DFT results

| Compound | Functional | Remark | Result |
|---|---|---|---|
| vacancy of P beside a vacancy of P in the same plane in free-standing monolayer phosphorene | rev-vdW-DF2 | depends on the cell's size; not checked against measurements | formation energy when neutral (from black P) 1.25 eV; formation energy when neutral (with P from the monolayer itself) 1.46 eV |
| Mo substituting for B in free-standing single-layer h-BN | hybrid DFT (HSE06) | depends on the cell's size; not checked against measurements | formation energy when neutral (from bcc Mo and α-B) 6.60 eV |
| O_Se–V_Se complex with both defects in the same Se plane of free-standing monolayer 2H-WSe2 | r2SCAN+rVV10 | not checked against measurements | formation energy when neutral (from O2 gas and solid Se) 1.12 eV |
| Nb on W's site beside a vacancy of S in free-standing monolayer 2H-WS2 | hybrid DFT (HSE06) | not checked against measurements | formation energy when neutral (from bcc Nb, bcc W and α-S) 2.39 eV |
| O on Se's site beside a vacancy of Se across the layer in free-standing monolayer 2H-MoSe2 | hybrid DFT (HSE06) | a lower bound, as the guest's own compounds aren't counted; not checked against measurements | formation energy when neutral (Mo-rich, with O from O2 gas) -0.84 eV; formation energy when neutral (Se-rich, with O from O2 gas) 1.47 eV |
| Si on In's site in free-standing monolayer InSe | rev-vdW-DF2 | depends on the cell's size; a lower bound, as the guest's own compounds aren't counted; not checked against measurements | formation energy when neutral (In-rich, with Si from diamond-structure Si) 1.23 eV; formation energy when neutral (Se-rich, with Si from diamond-structure Si) 0.35 eV |
| C on Te's site in free-standing monolayer 2H-WTe2 | rev-vdW-DF2 | not checked against measurements | formation energy when neutral (from graphite and solid Te) 2.00 eV |
| Br-for-Se substitution in a freestanding monolayer of GaSe | rev-vdW-DF2 | a lower bound, as the guest's own compounds aren't counted; not checked against measurements | formation energy when neutral (Ga-rich, with Br from solid Br) 0.21 eV; formation energy when neutral (Se-rich, with Br from solid Br) 1.27 eV |
| Cl-on-S substitutional defect in unsupported monolayer 2H-MoS2 subjected to 2% equibiaxial compression | rev-vdW-DF2 | a lower bound, as the guest's own compounds aren't counted; not checked against measurements | formation energy when neutral (Mo-rich, with Cl from Cl2 gas) -0.16 eV; formation energy when neutral (S-rich, with Cl from Cl2 gas) 1.16 eV |
| free-standing 2H-MoTe2 monolayer with Hf at the Mo site | r2SCAN+rVV10 | not checked against measurements | formation energy when neutral (from hcp Hf and bcc Mo) -0.77 eV |
| O replacing one S atom in isolated 1L pentagonal PdS2 | hybrid DFT (HSE06) | a hybrid suits the metal reservoir poorly; not checked against measurements | formation energy when neutral (from O2 gas and α-S) 0.05 eV |
| Sb on Sn's site in free-standing monolayer SnS (puckered) | r2SCAN+rVV10 | a lower bound, as the guest's own compounds aren't counted; not checked against measurements | formation energy when neutral (Sn-rich, with Sb from solid Sb) 1.48 eV; formation energy when neutral (S-rich, with Sb from solid Sb) 0.71 eV |
| interstitial Se inside the layer of free-standing Janus 2H-WSSe monolayer | r2SCAN+rVV10 | the same atoms are lower as another defect; not checked against measurements | formation energy when neutral (from solid Se) 6.91 eV |
| carbon substituting for sulfur in a free-standing 2H Janus MoSSe single layer | rev-vdW-DF2 | not checked against measurements | formation energy when neutral (from graphite and α-S) 3.72 eV |
| Zr-substitutional Re in freestanding ML 1T-ZrSe2 | rev-vdW-DF2 | not checked against measurements | formation energy when neutral (from hcp Re and hcp Zr) 4.62 eV |
| freestanding 1T-PtSe2 monolayer with one K adatom | rev-vdW-DF2 | depends on the cell's size; a carrier spreads over the cell; not checked against measurements | formation energy when neutral (from bcc K) -1.13 eV |